DFT-r2SCAN gives a substitutional nitrogen impurity at the oxygen site (NO) (next to 1 Al and 1 Mo) in strontium aluminum molybdenum oxide (Sr₃Al₂MoO₉) (space group #164) (11.1% N doping) a lattice parameter along the a axis of 5.448 angstrom, a unit cell dimension c of 6.692 angstrom, a ⟨dNN⟩ (dopant site, 2-fold coordination) of 1.899 angstrom and a volume change per atom of 1.385 %. DFT-r2SCAN predicts that Nb₂CN (space group #187) has a lattice parameter along the a axis of 3.004 angstrom and a unit cell dimension c of 17.19 angstrom. DFT-r2SCAN predicts that a substitutional gallium impurity at the tin site (GaSn) in ordered Sn₀.₁₂₅Ge₀.₂₅Si₀.₆₂₅ (space group #38) (1 out of 4) has a lattice parameter along the a axis of 3.933 angstrom, a unit-cell edge length b of 7.955 angstrom, a unit cell dimension c of 11.27 angstrom, a ⟨dNN⟩ (dopant site, 4-fold coordination) of 2.398 angstrom and a volume change per atom of -1.559 %. DFT-r2SCAN gives the Ti-Mo-Rh compound Ti₃MoRh₂ (space group #164) a lattice parameter along the a axis of 4.388 angstrom and a unit cell dimension c of 10.71 angstrom. DFT-r2SCAN predicts that a substitutional sulfur impurity at the chlorine site (SCl) in a sheet of Y₂GeCl₂ (1 out of 14) has a lattice parameter along the a axis of 4.060 angstrom, a thickness d from the bottommost to the topmost atom of 6.400 angstrom, a ⟨dNN⟩ (dopant site, 3-fold coordination) of 2.660 angstrom and a ΔA_atom/A_atom of -0.841 %. DFT-r2SCAN predicts that francium potassium chromium oxide (FrK₂CrO₄) (space group #121) has a lattice parameter along the a axis of 6.413 angstrom, a unit cell dimension c of 7.849 angstrom, a ρ of 4.292 g/cc, an avg. NN distance rNN of 2.129 angstrom and a shortest interatomic distance of 1.706 angstrom. DFT-PBEsol predicts that a substitutional cerium impurity at the barium site (CeBa) in cubic perovskite barium tin oxide (1 out of 8) has a lattice parameter along the a axis of 4.134 angstrom, a ⟨dNN⟩ (dopant site, 12-fold coordination) of 2.803 angstrom and a volume change per atom of 0.880 %. DFT-r2SCAN predicts that Al substituting for Sn in SnSi2As4 (space group P-42m) (1 in 4) has a lattice parameter along the a axis of 5.338 angstrom, a unit cell dimension c of 5.752 angstrom, a ⟨dNN⟩ (dopant site, 4-fold coordination) of 2.480 angstrom and a volume change per atom of -1.862 %. DFT-r2SCAN gives a substitutional antimony impurity at the tungsten site (SbW) in wolframite-type magnesium tungsten oxide (1 out of 4) a lattice parameter along the a axis of 4.671 angstrom, a unit-cell edge length b of 5.687 angstrom, a unit cell dimension c of 4.991 angstrom, a ⟨dNN⟩ (dopant site, 6-fold coordination) of 1.988 angstrom and a volume change per atom of 0.996 %. DFT-r2SCAN predicts that the Ca-Rh-Zn compound Ca₂Rh₃Zn (space group #166) has a lattice parameter along the a axis of 5.430 angstrom and a unit cell dimension c of 12.42 angstrom. r²SCAN+D3(BJ) predicts that As substituting for S (site 2 of 3) in WVS3Se (space group Imm2) (1 in 12) has a lattice parameter along the a axis of 3.209 angstrom, a unit-cell edge length b of 24.97 angstrom, a unit cell dimension c of 5.525 angstrom, a ⟨dNN⟩ (dopant site, 3-fold coordination) of 2.544 angstrom and a volume change per atom of 0.239 %. DFT-PBEsol gives strontium copper oxide (SrCuO₂) (space group #11) a lattice parameter along the a axis of 3.583 angstrom, a unit-cell edge length b of 3.911 angstrom, a unit cell dimension c of 8.243 angstrom, a ρ of 5.394 g/cc, an avg. NN distance rNN of 2.030 angstrom and an average bond length from Sr to its 7 closest atoms of 2.600 angstrom. Experimentally, SrCuO2 (Cmcm) has a density of 5.32 g/cm³ (single crystal, X-ray density).